Task: estimate the PBEsol+D3 result for cubic AgSnSb (No. 216).
Answer: bulk modulus 73 GPa

Q: What does DFT-r2SCAN give for Ti2NbAl9 (P-3m1)?
A: The bulk modulus is 122 GPa.

Q: What does MACE-MPA-0 (machine-learned potential) give for orthorhombic PbCdSn2Se4 (No. 47)?
A: The bulk modulus is 47 GPa.

Task: estimate the GFN1-xTB (tight binding) result for trigonal B4NP3 (No. 156).
Answer: bulk modulus 194 GPa

Q: What does DFT-PBEsol give for orthorhombic AuIn4 (No. 68)?
A: The bulk modulus is 55 GPa.

Q: What does rVV10 give for monoclinic Pb3Zn3TeSe5 (No. 8)?
A: The bulk modulus is 26 GPa.

Q: What does PET-MAD-S 1.6 (machine-learned potential) give for trigonal PbSi4C5 (No. 156)?
A: The bulk modulus is 182 GPa.

Q: What does DFT-PBEsol give for triclinic CdAlInSeTe3 (No. 1)?
A: The bulk modulus is 29 GPa.

Task: estimate the DFT-PBEsol result for tetragonal PbTe3 (No. 123).
Answer: bulk modulus 50 GPa

Task: estimate the PET-OMat-S (machine-learned potential) result for tetragonal V2WIn (No. 123).
Answer: bulk modulus 155 GPa

Q: What does rVV10+SOC give for CsRbLi4AsP (Pmm2)?
A: The bulk modulus is 21 GPa.

Task: estimate the PET-OMat-S (machine-learned potential) result for rhombohedral Er2SbSe (No. 166).
Answer: bulk modulus 66 GPa

Q: What does DFT-r2SCAN give for rhombohedral Rh5Pb (No. 155)?
A: The bulk modulus is 222 GPa.

Task: estimate the MACE-MPA-0 (machine-learned potential) result for cubic MnCo3Se4 (No. 215).
Answer: bulk modulus 43 GPa

Task: estimate the DFT (LDA) result for LaInTe2 (Amm2).
Answer: bulk modulus 58 GPa

Task: estimate the PET-OMat-S+D3(BJ) (machine-learned potential) result for ScNbO4 (C2/m).
Answer: bulk modulus 154 GPa